Calculated properties

the aqueous cleavage of the Ge-Ge bond of GeH2(GeH3)-GeH3 (a cluster model of germanium) by OH⁻, 6 further explicit waters, etchant at 1 mol/L, direct path with no adduct
functional: ωB97M-V/C-PCM//B3LYP-D4
remark: this method missed its lab check; no saddle was found, so a constrained structure stands in for it
TS1 Gibbs energy minus the sum of the isolated reactant Gibbs energies (Ge-O formation, Ge-Ge scission, T = 25 °C): 101.4 kJ mol⁻¹

hafnon (HfSiO4), antisite silicon on the hafnium sublattice neighboring an oxygen vacancy (Si_Hf–V_O), charge -1, spin 1/2, about C1 symmetry
functional: DD-PBE0 on HSE06 geometries
sum of Hf atomic spin populations: 0.02 electrons
sum of O atomic spin populations: 0.32 electrons
sum of Si atomic spin populations: 0.66 electrons

cubic La2O3, phosphorus at an interstitial site (P_i)
functional: DD-RSH-CAM
remark: a lower state may be missing; r2SCAN misplaces the host's 4f levels; an unsure finite-size correction; the host's gap may be too wide; this method missed its lab check
charge-state transition level (+3/+5) referenced to the VBM: 3.81 eV
charge-state transition level (+3/+5) under the CBM: 2.41 eV

reaction CuCl* + Al* → AlCl* + Cu* on Al/Cu-terminated θ-CuAl2(101)
functional: r2SCAN+rVV10//rev-vdW-DF2
remark: the same calculation in rev-vdW-DF2 missed its lab check
activation energy E_a (reference: reactants adsorbed separately): 0.62 eV

aqueous cleavage of the Si-C bond of SiF3-CH2SiH3 (a cluster model of SiC or SiCO) by water (helped by ethylenediamine), 3 further explicit waters, etchant at 1 mol/L, associative path
functional: ωB97M-V/C-PCM//B3LYP-D4
remark: this method missed its lab check; the change with temperature is unreliable
log10 k (Eyring, per bond, k in s⁻¹, 80 °C, 1 M etchant): -7.7

Ge, carbon-vacancy complex (C_Ge–V_Ge), at the measured lattice, charge -2, spin 1, about Cs symmetry, nucleus: Ge with 3 Ge at 2.49 to 2.52 Å, 4.19 Å from the atom with the most spin, mean of 2 alike
functional: DD-PBE0 on HSE06 geometries
remark: the isotropic part lacks core polarization
a_iso(⁷³Ge): -76.8 MHz
⁷³Ge dipolar hyperfine constant T (A∥ = a_iso + 2T): -2.89 MHz

lone aluminum adatom at an A step on Al(111) whose edge has tungsten in every second site
functional: r2SCAN+rVV10
remark: this method missed its lab check on barriers; the search for paths was incomplete; the adatom is metastable, as it's lower once it enters or rearranges the surface; probably depends on the cell's size; the slab's magnetism may be an artefact; the added element's arrangement is assumed
diffusion barrier for hopping along the lower step edge: 1.015 eV
activation energy for hopping down over the step edge, starting at the upper edge: 0.000 eV
E_a for step descent by exchange (initial state at the upper step edge): 0.000 eV

an extra Al atom in amorphous TiB2, relaxed from the largest voids, mean over sites
functional: RPBE on r2SCAN geometries
remark: not checked against measurements; a learned potential made the glass; the glass settled further at some sites; an estimate, as the glass settled further at some sites
insertion energy relative to bulk Al: 0.14 eV

amorphous In-Zn oxide (In:Zn = 1:1), H atom (of a hydroxyl; nearest O at 0.987 and 1.90 Å; its O has Zn at 2.07 Å (which has 4 O), Zn at 2.07 Å (4 O), Zn at 2.07 Å (4 O)) at interstitial H (charge +1; as a hydroxyl; nearest metals Zn at 2.3 Å, Zn at 2.3 Å, Zn at 2.6 Å, Zn at 2.9 Å and In at 3.0 Å)
functional: HSE06 on r2SCAN geometries
remark: such values missed their lab check, which had only other elements; a learned potential made the glass
nuclear quadrupole coupling constant C_Q of ²H: 0.232 MHz
electric field gradient asymmetry parameter: 0.08

oxidative attack of peracetic acid on the Si–Ge bond of Si(OH)3–Ge(GeH3)3 (a cluster mimicking SiGe) in aqueous medium, 3 further explicit waters, etchant at 1 mol/L, multistep oxidation
functional: ωB97M-V/C-PCM//B3LYP-D4
remark: this method missed its lab check; the change with temperature is unreliable; ωB97M-V's barriers for Ge and SiGe are far above those from measured etch rates
log10 k (Eyring, per bond, k in s⁻¹, 80 °C, 1 M etchant): -2.7

AlN, calcium-on-aluminum substitution neighboring a hafnium-on-aluminum substitution (Ca_Al–Hf_Al), charge -1, spin 1/2, about C1 symmetry, nucleus: Al with 4 N at 1.87 to 1.90 Å, 5.33 Å from the atom with the most spin
functional: DD-PBE0 on HSE06 geometries
remark: the isotropic part lacks core polarization
²⁷Al isotropic hyperfine coupling constant: 30.6 MHz
²⁷Al dipolar hyperfine coupling b (A_∥ = a_iso + 2b): 1.24 MHz

lone Sb adatom at a square-microfaceted A step on Pd(111)
functional: transition-state theory on r2SCAN+rVV10 with PBEsol's prefactor
remark: this method missed its lab check on barriers; the slab's magnetism may be an artefact
k_terrace per path for hopping (T = 25 °C): 3.8e+10 s⁻¹
k_terrace per path for hopping (T = 100 °C): 8.5e+10 s⁻¹

LiNbO3-type LiTaO3, palladium-on-lithium substitution (Pd_Li)
functional: r2SCAN
Bader charge on Pd for defect charge state q = +3: 1.50 e
Bader charge on Pd for defect charge state q = +2: 1.27 e
Bader charge on Pd for defect charge state q = +1: 1.05 e
Bader charge on Pd for defect charge state q = 0: 0.65 e
Bader charge on Pd for defect charge state q = -1: 0.24 e

amorphous-phase Ga2O3, O atom (neighbours Ga at 1.85 Å (which has 4 O), Ga at 1.91 Å (5 O), Ga at 1.96 Å (5 O); 2.31 Å from the defect) at an O vacancy (charge +2; the missing O was bonded to 4 Ga; nearest metals Ga at 2.1 Å, Ga at 2.2 Å, Ga at 2.3 Å, Ga at 2.5 Å and Ga at 3.4 Å), 1 eV broadening, energy scale calibrated to ZnO's measured peak
functional: r2SCAN with a full core hole
remark: not checked against measurements; a learned potential made the glass
O K-edge σ_abs at peak 1 of 4: 1.19 Mb
O K-edge XANES peak height (absolute cross section, 2nd of 4 peaks): 1.00 Mb
O K-edge absorption cross section at the 3rd of 4 peaks: 0.79 Mb
O K-edge XAS peak cross-section (peak 4 of 4): 0.64 Mb

excess oxygen atom in a-W39Si23N38, mean over cells
functional: r2SCAN on a learned potential's geometries
remark: a lower path may have been missed; a learned potential made the glass
mean jump length along the easiest percolating path: 1.4 Å

β-Si3N4(0001) with 6.0 NH2 and 6.0 NH per nm², band of the twist of NH2 bonded to Hf and Si (the lower in wavenumber of 2 such; one mode per cell) at the reacting site after the step N-HfCl(NH2)2* + NH3 → N-Hf(NH2)3* + HCl (earlier: HfCl4 binds at N-H and loses Cl as HCl, then NH3 replaces the grafted group's Cl with NH2, releasing HCl (twice)), 1.5 nm² cell
functional: r2SCAN+rVV10
remark: such values missed their lab check in r2SCAN+rVV10; the product may have lower forms
harmonic wavenumber: 904 1/cm